{"formula": "AlB2N3", "sg": "I-4m2", "case": "Si substituting for Al, 1 in 5", "xc": "SCAN", "remark": "doubtful: it includes the strain energy of another functional's geometry", "substitutional energy [eV]": 2.85}
{"formula": "ordered W₀.₅Mo₀.₅O₂", "sg": "P6̄m2", "case": "Nb substituting for W (Nb_{W}), sublattice concentration 1/4", "xc": "r2SCAN+rVV10", "remark": "doubtful: it includes the strain energy of another functional's geometry", "substitutional energy [eV]": -0.91}
{"formula": "Ga3AlAs4", "sg": "Pm", "case": "Fe substituting for Ga (site 1 of 3), 1 in 12", "xc": "MACE-MPA-0+D3(BJ) (machine-learned potential)", "substitutional energy [eV]": 1.57}
{"formula": "Sc₂GaN₃", "sg": "I4/mmm", "case": "Cd substituting for Ga (Cd_{Ga}), sublattice concentration 1/5", "xc": "vdW-DF-cx", "remark": "doubtful: it includes the strain energy of another functional's geometry", "substitutional energy [eV]": 1.85}
{"formula": "ordered Zr₀.₇₅Ti₀.₂₅N", "sg": "P4/mmm", "case": "P substituting for N (P_{N}) (next to 1 Ti and 5 Zr), sublattice concentration 1/16", "xc": "DFT-PBEsol", "substitutional energy [eV]": 3.79}
{"formula": "GaAlO3", "sg": "R3c", "case": "Sn substituting for Ga, 1 in 8", "xc": "DFT-PBEsol", "substitutional energy [eV]": 3.13}
{"formula": "In₂GaP₃", "sg": "P3m1", "case": "Cd substituting for In (Cd_{In}) (site 2 of 2), sublattice concentration 1/8", "xc": "DFT-PBEsol", "substitutional energy [eV]": 0.92}
{"formula": "α-Si3N4", "sg": "P31c", "case": "Bi substituting for Si (site 1 of 2), 1 in 12", "xc": "DFT (LDA)", "remark": "doubtful: it includes the strain energy of another functional's geometry", "substitutional energy [eV]": 7.85}
{"formula": "Ba₃Hf₂SnO₉", "sg": "P4/mmm", "case": "Sr substituting for Ba (Sr_{Ba}) (site 2 of 2), sublattice concentration 1/6", "xc": "DFT-PBEsol", "substitutional energy [eV]": 0.24}
{"formula": "ScGaAlInO6", "sg": "R3", "case": "Si substituting for Al, 1 in 4", "xc": "DFT (LDA)", "substitutional energy [eV]": 2.63}
{"formula": "GeSi3", "sg": "R3m", "case": "C substituting for Ge (site 2 of 4), 1 in 12", "xc": "PET-OMAD-S (machine-learned potential)", "substitutional energy [eV]": 1.01}
{"formula": "ordered Si₀.₅Ge₀.₅", "sg": "R3̄m", "case": "In substituting for Si (In_{Si}), sublattice concentration 1/14", "xc": "PBE+D3(BJ)", "remark": "doubtful: it includes the strain energy of another functional's geometry", "substitutional energy [eV]": 1.14}